Calculations on a thin film exposing the (110) face of TiO2 (about 8 Å thick, with S for the outermost O) with GGA-PBE (remark: doubtful) yield a DOS near EF (about ±0.2 eV) of 0.204 states/eV per atom. With PW91, we obtain for L10 TiGa(101) in P4/mmm (9.1 Å film) a DOS near EF (about ±0.2 eV) of 1.055 states/eV per atom. Calculations on NbWSi4 in C2/m with r²SCAN yield a DOS near EF (about ±0.2 eV) of 0.244 states/eV per atom. Calculations on TiIrSi2(010) in Pmc21 (4.6 Å film) with GGA-PBEsol yield a DOS near EF (about ±0.2 eV) of 0.742 states/eV per atom.